Calculated properties

Formula; Symmetry; Case; Theory; Result
BaMg₂O₃; Immm; at 4 GPa; PBEsol; volume 12.7 Å³/atom
PbGe₂Si₇; R3m; -; PBEsol; "elastic constant C33 148.5 GPa; elastic constant C44 38.77 GPa; Poisson's ratio (Hill average) 0.266; longitudinal speed of sound in a polycrystal 5.660 km/s; transverse speed of sound in a polycrystal 3.195 km/s; elastic Debye temperature 377.0 K"